Relaxed structures from a DFT study of Mg on Ga's site at the Ga core of the 30° Shockley partial in GaP (F-43m)

They can include metastable forms and reference structures, such as a clean host or a free molecule. Learned potentials proposed many of the starting structures, and made any amorphous part.

The defect in the dipole's cell (Ga287MgP288, charge -1), relaxed in r2SCAN:
576
Lattice="20.6184 -18.908 0.9328 19.5518 18.908 -0.8187 0 0 15.4207" pbc="T T T"
P 12.012 9.029 -0.342
Ga 27.624 9.839 -0.273
P 16.532 5.888 -0.176
Ga 25.437 6.684 -0.181
P 18.738 9.031 -0.158
P 25.412 9.036 -0.193
Ga 14.254 9.81 -0.227
P 14.279 12.18 -0.208
P 21.072 2.742 -0.057
Ga 16.592 3.528 -0.112
Ga 23.281 3.533 -0.072
P 23.224 5.89 -0.135
Ga 18.76 6.671 -0.14
Ga 20.966 9.817 -0.148
P 20.97 12.176 -0.119
Ga 16.522 12.961 -0.134
Ga 23.194 12.966 -0.141
P 16.578 15.323 -0.06
P 23.216 15.322 -0.071
Ga 14.615 0.377 0.037
Ga 18.819 16.127 -0.027
P 12.457 -0.45 0.078
Ga 21.201 0.385 0.056
Ga 12.493 -2.81 0.261
Ga 25.802 -2.766 0.254
P 28.158 -6.689 0.4
Ga 10.325 -6.059 0.447
P 30.406 -3.474 0.413
Ga 30.397 -5.862 0.493
P 10.348 -3.752 0.453
P 8.073 -6.733 0.575
Ga 5.879 -2.781 0.699
Ga 32.677 -2.708 0.794
P 5.92 -0.414 0.876
Ga 3.767 0.41 0.939
P 39.592 -0.41 1.048
P 32.818 -0.337 1.107
Ga 37.411 0.403 1.093
P 4.059 2.764 1.159
Ga 6.345 3.507 1.244
P 6.387 5.881 1.33
Ga 33.161 3.607 1.421
P 33.2 5.954 1.474
Ga 8.643 6.639 1.5
P 9.216 -0.621 1.625
P 10.987 2.678 1.617
P 30.939 2.908 1.608
Ga 28.739 6.767 1.638
P 28.74 9.098 1.646
Ga 10.891 9.841 1.561
Ga 13.211 3.51 1.728
P 13.161 5.879 1.657
P 26.552 5.91 1.743
Ga 15.396 6.666 1.737
P 15.384 9.031 1.712
Ga 24.302 9.823 1.744
P 17.731 2.745 1.841
Ga 26.601 3.551 1.801
P 19.887 5.889 1.797
Ga 22.108 6.675 1.793
P 22.081 9.033 1.777
Ga 17.619 9.814 1.767
P 17.634 12.177 1.794
P 24.3 12.175 1.77
Ga 19.866 12.966 1.817
P 28.855 -0.397 1.938
P 24.397 2.748 1.865
Ga 19.948 3.531 1.859
P 19.909 15.326 1.889
Ga 22.137 16.13 1.879
P 15.695 -0.406 1.999
P 22.295 -0.409 2.012
Ga 11.32 0.343 1.958
Ga 17.887 0.389 1.982
Ga 24.488 0.39 1.999
P 18.002 -16.139 2.103
Ga 20.23 -15.341 2.082
P 20.228 -3.548 2.119
Ga 15.789 -2.763 2.121
Ga 22.446 -2.766 2.127
P 20.293 -12.981 2.16
Ga 15.865 -12.176 2.214
Ga 22.528 -12.198 2.178
P 15.867 -9.824 2.245
P 22.547 -9.836 2.205
Ga 18.089 -9.043 2.203
P 18.066 -6.687 2.192
P 24.772 -6.697 2.229
Ga 13.625 -5.923 2.249
Ga 20.286 -5.906 2.179
P 13.594 -3.571 2.196
P 26.962 -3.546 2.217
Ga 30.906 0.645 2.233
Ga 24.785 -9.062 2.256
Ga 27.007 -5.911 2.3
Ga 9.214 -2.9 2.323
Ga 29.189 -2.721 2.263
P 29.278 -9.881 2.395
Ga 11.43 -9.087 2.361
P 11.429 -6.759 2.374
P 31.528 -6.681 2.45
Ga 6.967 -5.942 2.522
Ga 33.778 -5.918 2.636
P 6.979 -3.597 2.581
P 33.828 -3.546 2.705
Ga 7.235 0.328 2.747
Ga 36.096 -2.78 2.805
P 2.68 -0.409 2.842
Ga 0.506 0.404 2.889
P 36.307 -0.417 2.994
Ga 34.12 0.382 3.044
P 7.514 2.679 3.159
P 34.244 2.76 3.302
Ga 32.095 6.743 3.423
Ga 9.795 3.423 3.485
P 9.777 5.823 3.454
P 12.015 9.035 3.512
Ga 29.879 3.713 3.557
P 29.857 6.033 3.55
Ga 12.012 6.651 3.559
Ga 14.256 9.819 3.625
Ga 27.626 9.858 3.589
P 14.278 12.19 3.642
P 14.366 2.739 3.696
P 27.726 2.765 3.722
Ga 16.589 3.529 3.747
P 16.533 5.89 3.68
P 23.225 5.895 3.724
Ga 18.761 6.673 3.716
Ga 25.439 6.693 3.674
P 18.742 9.033 3.698
P 25.415 9.046 3.664
Ga 20.969 9.821 3.708
P 20.978 12.181 3.735
Ga 16.522 12.966 3.722
Ga 23.204 12.975 3.712
P 21.071 2.745 3.803
Ga 23.282 3.537 3.785
P 16.577 15.33 3.799
P 23.243 15.332 3.775
Ga 18.821 16.13 3.832
P 12.354 -0.42 3.946
P 18.986 -0.4 3.936
P 25.608 -0.406 3.943
Ga 14.54 0.382 3.891
Ga 21.19 0.388 3.929
Ga 27.797 0.385 3.885
P 21.328 -16.138 3.999
Ga 16.905 -15.342 4.047
Ga 23.577 -15.346 4.023
Ga 19.105 -2.757 4.037
P 16.963 -12.98 4.124
P 23.641 -12.983 4.105
Ga 19.188 -12.193 4.097
P 19.201 -9.833 4.127
Ga 21.429 -9.051 4.13
P 21.412 -6.69 4.114
Ga 16.947 -5.899 4.119
Ga 23.641 -5.912 4.142
P 23.586 -3.552 4.075
P 16.894 -3.543 4.064
Ga 12.456 -2.777 4.104
Ga 25.811 -2.76 4.112
Ga 25.893 -12.22 4.179
P 25.917 -9.846 4.193
Ga 14.756 -9.037 4.183
P 14.733 -6.686 4.179
P 28.169 -6.678 4.249
P 12.54 -9.825 4.28
Ga 28.16 -9.062 4.296
Ga 10.301 -5.947 4.286
Ga 30.408 -5.849 4.34
P 10.28 -3.614 4.275
P 30.434 -3.453 4.252
P 8.074 -6.71 4.432
Ga 5.913 -2.76 4.547
Ga 32.726 -2.747 4.64
P 6.028 -0.399 4.672
Ga 3.847 0.393 4.747
Ga 31.008 0.631 4.731
P 39.585 -0.408 4.921
P 33.06 -0.415 4.999
Ga 37.392 0.4 4.96
P 4.078 2.756 5.002
Ga 6.364 3.489 5.081
P 6.397 5.873 5.172
Ga 33.191 3.626 5.253
P 33.213 5.967 5.323
Ga 8.647 6.641 5.347
P 30.996 2.878 5.429
Ga 10.893 9.844 5.415
P 9.082 -0.549 5.541
P 10.979 2.686 5.483
P 13.161 5.883 5.513
Ga 28.752 6.76 5.499
P 28.741 9.099 5.506
Ga 13.198 3.513 5.588
Ga 26.606 3.557 5.634
P 26.557 5.916 5.597
Ga 15.395 6.67 5.591
Ga 22.104 6.678 5.649
P 15.386 9.035 5.565
P 22.08 9.035 5.634
Ga 17.621 9.818 5.621
Ga 24.3 9.827 5.6
P 17.64 12.181 5.648
P 24.299 12.179 5.626
P 17.722 2.747 5.7
P 24.405 2.751 5.72
Ga 19.941 3.531 5.716
P 19.884 5.89 5.654
Ga 19.875 12.972 5.671
P 19.928 15.333 5.741
Ga 22.165 16.137 5.728
P 29.083 -0.339 5.785
Ga 11.166 0.333 5.849
Ga 17.843 0.389 5.84
Ga 20.233 -15.343 5.937
P 15.635 -0.397 5.859
P 22.32 -0.403 5.871
Ga 24.523 0.393 5.858
P 18.002 -16.141 5.957
P 20.296 -12.981 6.015
Ga 22.532 -12.196 6.033
P 18.069 -6.681 6.046
Ga 20.29 -5.901 6.034
P 20.234 -3.543 5.975
Ga 15.758 -2.753 5.978
Ga 22.455 -2.761 5.984
Ga 15.876 -12.168 6.066
P 15.872 -9.817 6.099
P 22.554 -9.832 6.059
Ga 24.792 -9.054 6.107
Ga 18.093 -9.037 6.058
P 24.787 -6.686 6.082
Ga 13.603 -5.897 6.105
P 13.553 -3.544 6.051
P 26.997 -3.525 6.066
Ga 29.231 -2.688 6.103
P 29.28 -9.878 6.246
Ga 11.412 -9.032 6.214
P 11.39 -6.684 6.228
Ga 27.025 -5.896 6.151
Ga 9.166 -2.753 6.207
P 31.53 -6.677 6.302
Ga 6.962 -5.93 6.378
P 6.977 -3.595 6.438
Ga 33.784 -5.93 6.499
P 33.837 -3.563 6.574
Ga 7.265 0.359 6.634
Ga 36.1 -2.778 6.671
P 2.757 -0.403 6.682
Ga 0.563 0.4 6.736
P 36.306 -0.412 6.886
Ga 34.134 0.435 6.921
P 7.491 2.713 7.031
P 34.257 2.79 7.155
Ga 9.773 3.443 7.333
P 9.773 5.837 7.311
Ga 32.098 6.748 7.266
Ga 29.887 3.629 7.369
P 29.88 5.973 7.395
Ga 12.01 6.654 7.415
P 12.015 9.038 7.369
Ga 27.627 9.866 7.445
P 16.527 5.891 7.537
Ga 25.439 6.693 7.528
P 25.416 9.049 7.519
Ga 14.259 9.813 7.482
P 14.285 12.181 7.5
P 14.353 2.74 7.554
P 27.721 2.783 7.574
Ga 16.578 3.528 7.605
Ga 23.283 3.538 7.636
P 23.226 5.896 7.578
Ga 18.756 6.674 7.572
P 18.74 9.035 7.554
Ga 20.968 9.824 7.564
P 20.98 12.184 7.592
Ga 16.528 12.965 7.577
Ga 23.207 12.979 7.57
P 23.249 15.337 7.638
Ga 27.905 0.435 7.687
P 21.072 2.745 7.656
P 16.59 15.329 7.655
Ga 18.837 16.129 7.685
P 21.341 -16.139 7.849
P 12.278 -0.41 7.829
P 18.98 -0.399 7.777
P 25.701 -0.395 7.782
Ga 14.482 0.383 7.771
Ga 21.189 0.387 7.773
Ga 23.59 -15.352 7.867
Ga 16.926 -15.333 7.905
P 16.884 -3.541 7.91
P 23.608 -3.542 7.926
Ga 19.097 -2.756 7.886
P 16.97 -12.973 7.978
P 23.648 -12.987 7.955
Ga 19.196 -12.189 7.951
Ga 25.898 -12.22 8.021
P 19.208 -9.828 7.98
P 25.918 -9.845 8.043
Ga 14.752 -9.032 8.032
Ga 21.437 -9.046 7.983
P 14.724 -6.681 8.024
P 21.422 -6.684 7.966
Ga 16.941 -5.896 7.969
Ga 23.653 -5.905 7.994
Ga 12.421 -2.759 7.978
Ga 25.841 -2.755 7.962
P 12.532 -9.814 8.118
Ga 28.161 -9.064 8.15
P 28.168 -6.68 8.105
P 30.423 -3.465 8.111
Ga 10.268 -5.875 8.167
Ga 30.408 -5.862 8.198
P 10.22 -3.523 8.173
P 8.065 -6.7 8.291
Ga 5.928 -2.771 8.406
Ga 32.698 -2.775 8.491
P 6.097 -0.41 8.545
Ga 3.901 0.396 8.618
P 32.969 -0.405 8.806
P 39.627 -0.41 8.765
Ga 37.441 0.405 8.809
P 4.08 2.762 8.86
Ga 6.348 3.531 8.935
P 6.39 5.901 9.029
Ga 33.22 3.634 9.117
P 33.211 5.971 9.172
Ga 8.646 6.648 9.206
Ga 30.993 0.639 9.277
P 10.951 2.683 9.333
P 30.992 2.923 9.326
Ga 28.761 6.742 9.337
P 28.745 9.085 9.348
Ga 10.892 9.844 9.272
Ga 13.182 3.501 9.446
P 13.153 5.875 9.372
P 26.561 5.913 9.448
Ga 15.388 6.665 9.45
P 15.382 9.032 9.425
Ga 26.604 3.556 9.507
P 19.882 5.89 9.507
Ga 22.103 6.678 9.503
P 22.08 9.035 9.488
Ga 17.618 9.817 9.478
Ga 24.3 9.827 9.455
P 17.638 12.181 9.506
P 24.3 12.18 9.486
Ga 19.872 12.972 9.528
P 17.72 2.745 9.552
P 24.407 2.748 9.568
Ga 19.939 3.531 9.568
P 19.927 15.333 9.602
Ga 22.164 16.138 9.588
P 15.638 -0.401 9.704
P 22.341 -0.403 9.702
P 28.995 -0.385 9.716
Ga 17.844 0.387 9.683
Ga 24.552 0.39 9.69
P 18.014 -16.136 9.815
Ga 20.245 -15.342 9.79
P 20.238 -3.543 9.819
Ga 15.753 -2.756 9.829
Ga 22.459 -2.761 9.83
Ga 11.109 0.336 9.75
P 20.303 -12.981 9.869
Ga 15.88 -12.167 9.92
Ga 22.538 -12.198 9.885
P 15.873 -9.817 9.946
P 22.556 -9.833 9.913
Ga 18.095 -9.037 9.909
P 18.07 -6.682 9.892
P 24.787 -6.689 9.937
Ga 20.292 -5.901 9.883
P 13.549 -3.549 9.903
P 26.997 -3.531 9.93
Ga 24.794 -9.057 9.961
Ga 13.602 -5.9 9.957
Ga 27.024 -5.903 10.011
Ga 29.247 -2.75 10
P 29.279 -9.874 10.104
Ga 11.411 -9.035 10.057
P 11.388 -6.686 10.071
P 31.527 -6.678 10.163
Ga 6.965 -5.93 10.243
Ga 9.172 -2.752 10.188
Ga 33.782 -5.934 10.35
P 6.979 -3.591 10.313
P 33.834 -3.568 10.419
Ga 36.094 -2.777 10.515
P 2.768 -0.401 10.54
Ga 7.199 0.379 10.516
Ga 0.566 0.399 10.595
P 36.298 -0.407 10.694
P 9.26 -0.533 10.819
Ga 34.127 0.442 10.781
P 7.455 2.732 10.877
P 34.25 2.8 11.028
Ga 32.099 6.737 11.123
Ga 9.746 3.428 11.185
P 9.766 5.828 11.17
P 29.871 5.987 11.248
P 12.012 9.032 11.226
Ga 29.864 3.652 11.307
Ga 12.003 6.647 11.272
Ga 14.253 9.816 11.34
Ga 27.629 9.845 11.294
P 14.355 2.723 11.408
P 27.707 2.772 11.441
P 16.527 5.886 11.392
P 23.226 5.892 11.429
Ga 18.756 6.67 11.427
Ga 25.44 6.69 11.381
P 18.738 9.032 11.409
P 25.415 9.042 11.372
Ga 20.966 9.82 11.419
P 14.275 12.189 11.361
P 20.976 12.18 11.448
Ga 16.518 12.968 11.432
Ga 23.202 12.975 11.427
P 21.073 2.743 11.504
Ga 16.577 3.524 11.459
Ga 23.282 3.535 11.487
P 16.572 15.333 11.509
P 23.241 15.334 11.5
Ga 18.819 16.131 11.538
P 18.997 -0.402 11.611
P 25.664 -0.403 11.64
Ga 14.534 0.364 11.643
Ga 21.2 0.385 11.606
P 21.339 -16.141 11.709
Ga 23.586 -15.353 11.726
Ga 19.106 -2.759 11.732
P 12.344 -0.422 11.705
Ga 27.862 0.423 11.651
Ga 16.922 -15.331 11.761
P 16.97 -12.971 11.834
P 23.645 -12.988 11.813
Ga 19.196 -12.189 11.804
P 19.205 -9.829 11.833
Ga 21.434 -9.049 11.836
P 21.415 -6.688 11.818
Ga 16.948 -5.901 11.818
Ga 23.646 -5.912 11.849
P 16.895 -3.547 11.753
P 23.595 -3.549 11.778
Ga 12.445 -2.773 11.847
Ga 25.824 -2.763 11.824
Ga 25.892 -12.214 11.882
P 25.914 -9.843 11.903
Ga 14.757 -9.041 11.883
P 14.734 -6.691 11.868
P 12.539 -9.83 11.955
Ga 28.159 -9.065 12.007
P 28.165 -6.683 11.966
Ga 10.299 -5.952 12.048
P 30.435 -3.467 11.997
P 8.073 -6.722 12.146
Ga 30.405 -5.858 12.061
P 10.268 -3.622 12.076
Ga 5.915 -2.768 12.268
Ga 32.739 -2.751 12.352
P 6.039 -0.402 12.429
Ga 3.856 0.398 12.506
P 33.021 -0.426 12.624
P 39.584 -0.406 12.61
Ga 37.383 0.4 12.662
P 4.067 2.763 12.724
Ga 6.335 3.533 12.795
P 6.385 5.9 12.891
Ga 33.178 3.66 12.992
P 33.221 5.993 13.033
Ga 8.641 6.646 13.062
Ga 10.89 9.842 13.128
P 10.932 2.647 13.19
P 30.983 2.958 13.197
P 13.146 5.856 13.225
Ga 28.754 6.738 13.2
P 28.745 9.077 13.203
Ga 13.178 3.477 13.297
P 26.553 5.911 13.304
Ga 15.383 6.655 13.303
P 15.378 9.024 13.278
P 22.078 9.029 13.342
Ga 17.614 9.811 13.331
Ga 24.298 9.816 13.309
P 24.292 12.167 13.34
P 17.732 2.744 13.403
P 24.392 2.745 13.423
Ga 19.948 3.53 13.421
Ga 26.588 3.557 13.37
P 19.886 5.888 13.361
Ga 22.106 6.673 13.356
P 17.632 12.175 13.357
Ga 19.865 12.966 13.381
Ga 22.142 16.133 13.441
P 15.714 -0.412 13.55
Ga 17.898 0.388 13.533
Ga 24.507 0.386 13.539
P 19.911 15.328 13.452
Ga 20.232 -15.346 13.647
P 22.308 -0.408 13.553
P 28.894 -0.429 13.608
Ga 11.147 0.305 13.635
P 18 -16.142 13.672
P 20.293 -12.985 13.725
Ga 22.528 -12.203 13.741
P 18.07 -6.681 13.748
Ga 20.29 -5.903 13.738
P 13.592 -3.577 13.748
P 20.232 -3.546 13.674
Ga 15.788 -2.768 13.682
Ga 22.451 -2.765 13.684
Mg 31.082 0.582 13.683
Ga 15.883 -12.157 13.777
P 15.876 -9.81 13.803
P 22.545 -9.841 13.769
Ga 24.782 -9.069 13.82
Ga 18.096 -9.035 13.764
P 24.767 -6.706 13.795
Ga 13.626 -5.928 13.81
P 26.955 -3.57 13.787
Ga 29.177 -2.749 13.847
Ga 11.431 -9.098 13.91
P 11.432 -6.771 13.919
Ga 27 -5.928 13.868
P 29.276 -9.877 13.962
P 31.525 -6.682 14.021
Ga 6.958 -5.958 14.092
Ga 9.18 -2.904 14.064
Ga 33.774 -5.922 14.218
P 6.955 -3.618 14.17
P 33.818 -3.555 14.303
Ga 36.082 -2.782 14.38
P 2.706 -0.404 14.395
Ga 0.522 0.402 14.44
Ga 7.068 0.378 14.419
P 36.279 -0.415 14.59
Ga 34.094 0.406 14.62
P 7.457 2.717 14.734
P 9.157 -0.617 14.752
P 34.239 2.781 14.875
Ga 9.76 3.428 15.047
P 9.765 5.824 15.024
Ga 32.093 6.729 14.988
Ga 29.857 3.681 15.118
P 29.855 6.011 15.127
Ga 12.005 6.644 15.125
P 14.372 2.728 15.258
P 27.697 2.769 15.288
Ga 27.744 0.399 15.436
P 19.001 -0.403 15.485
P 25.57 -0.412 15.504
P 21.329 -16.14 15.565
Ga 16.906 -15.337 15.618
Ga 23.575 -15.347 15.586
P 16.904 -3.55 15.619
P 23.577 -3.557 15.638
Ga 19.112 -2.76 15.594
P 16.962 -12.976 15.691
P 23.639 -12.985 15.67
Ga 19.188 -12.193 15.662
Ga 25.889 -12.221 15.746
P 19.199 -9.832 15.691
Ga 21.427 -9.053 15.694
Ga 14.758 -9.046 15.745
P 14.741 -6.697 15.735
P 21.407 -6.693 15.677
Ga 16.953 -5.905 15.68
Ga 23.636 -5.917 15.707
P 12.543 -9.842 15.832
P 25.911 -9.849 15.762
Ga 28.155 -9.069 15.865
